First-principles data

amorphous SiO2 with 4.1 OH per nm², etch step (*O)SiF3 + H2(g) → *OH + SiHF3(g) (H2 breaking the last Si-O back bond; once the site has reacted with 2 HF), at the Si that starts bonded to F at 1.56, F at 1.57, F at 1.57 and O at 1.60 Å, whose 1.60 Å bond breaks, 1.45 nm² cell by transition-state theory on HSE06-D3(BJ)//r²SCAN+rVV10 with a CCSD(T) cluster correction (remark: r2SCAN+rVV10 missed its lab check on barriers; one patch of a glass that a learned potential made; one site of one small amorphous model; the surface is metastable, as it has a lower form) => log base 10 of the number of barrier crossings per second per open site from the gas at 25 °C and 1 Torr -41.0, log base 10 of the number of barrier crossings per second per open site from the gas at 250 °C and 1 Torr -21.8, log base 10 of the number of barrier crossings per second per open site from the gas at 600 °C and 1 Torr -11.6
hydrogen-covered silicon (001) 2×1 surface, reaction Ge2H6(g) + H* → GeH3* + GeH4(g) (exchange with a surface group; the molecule's Ge atom gives one of its own H atoms to the leaving group, and takes the surface's) at a surface Ge atom next to Ge, surface supercell of 2.36 nm² by transition-state theory on RPBE//r²SCAN+rVV10 (remark: not checked against measurements) => decadic logarithm of the rate per available site in 1/s, from the gas phase over the barrier, at 1 Torr and 400 °C -9.0, decadic logarithm of the rate per available site in 1/s, from the gas phase over the barrier, at 1 Torr and 600 °C -6.1, decadic logarithm of the rate per available site in 1/s, from the gas phase over the barrier, at 1 Torr and 800 °C -4.3, decadic logarithm of the rate per available site in 1/s, from the gas phase over the barrier, at 1 Torr and 1000 °C -3.0
(110)-oriented silicon in which every top surface atom carries one H atom, etch step (*Si)(*SiH)2SiH + HBr(g) → (*Si)(*SiH)SiHBr + *SiH2 (HBr breaking the Si-Si chain bond), in-plane cell area of 1.25 nm² by transition-state theory on HSE06-D3(BJ)//r²SCAN+rVV10 with a ωB97M-V cluster correction (remark: r2SCAN+rVV10 missed its lab check on barriers) => log base 10 of the number of barrier crossings per second per open site from the gas at 25 °C and 1 Torr -24.4, log base 10 of the number of barrier crossings per second per open site from the gas at 250 °C and 1 Torr -12.6, log base 10 of the number of barrier crossings per second per open site from the gas at 600 °C and 1 Torr -6.1, log base 10 of the per-second reaction rate constant of the adsorbed species at 25 °C -17.2